First-principles data

Q: What does DD-PBE0 on HSE06 geometries give for the P-H pair (P$_\text{Si}$–H$_\text{i}$) in beta-silicon nitride (charge -1, spin 1/2, about C1 symmetry, nucleus: N with 2 Si at 1.74 Å and 1 P at 1.76 Å, 1.76 Å from the atom with the most spin) (remark: this charge is never the stable one)?
A: The isotropic part of the nitrogen-14 hyperfine tensor is 0.95 MHz, the ¹⁴N dipolar HFCC A$_{dip}$ (A∥ = A$_{iso}$ + 2A_dip) is 2.64 MHz, the C$_Q$(¹⁴N) is -2.85 MHz and the integrated spin magnetization in the atom's Voronoi volume is 0.057 electrons.